DFT results

compound & space group & method & magnetic moment [Bohr magnetons per atom] \\
\hline
RuCo2Ni & Cm & optPBE-vdW & 0.69 \\